First-principles data

r2SCAN meta-GGA predicts that W_Ge in hexagonal Mn3Ge (substitution level 1/6) has a substitution energy of 2.00 eV.